Ca₂Ir₅Ga₂ (R-3m)
functional: DFT (r2SCAN)
net moment: 0.00 μB per atom

CsSc₄FeOsTe₂ (Pmm2)
functional: DFT (r2SCAN)
net moment: 0.00 μB per atom

Sr3NTe (Cmcm)
functional: DFT (r2SCAN)
net moment: 0.00 μB per atom

Hf₂Zr₆C₇ (P4₃32)
functional: DFT (r2SCAN)
net moment: 0.00 μB per atom

scandium chromate (Sc₂Cr₃O₁₂) (R-3)
functional: r2SCAN+rVV10
net moment: 0.00 μB per atom

PtGe₂Se₆ (C2/m)
functional: r2SCAN+D4
net moment: 0.00 μB per atom

Sc₃In₃Se₄S₂ (Cmcm)
functional: r2SCAN+rVV10
net moment: 0.00 μB per atom

KTiIO₆ (P312)
functional: r2SCAN+rVV10
net moment: 0.00 μB per atom

MgZn₂N₂ (P-3m1)
functional: DFT (r2SCAN)
net moment: 0.00 μB per atom

Si₃As₄Te₁₂ (I-43d)
functional: r2SCAN+rVV10
net moment: 0.00 μB per atom

Hf₂ZrO₅S (P2₁/c)
functional: r2SCAN+rVV10
net moment: 0.00 μB per atom

Os₅ZnAl₇ (I4mm)
functional: DFT (r2SCAN)
net moment: 0.00 μB per atom

CsBaRu₂Ir₂As₄ (P-4m2)
functional: DFT (r2SCAN)
net moment: 0.00 μB per atom

Sr₆Ge₂OS (P2₁/c)
functional: HSEsol
net moment: 0.00 μB per atom

NaBeN (P63/mmc)
functional: DFT (r2SCAN)
net moment: 0.00 μB per atom

Bi₃InSe₆ (R3m)
functional: HSE06+D3
net moment: 0.00 μB per atom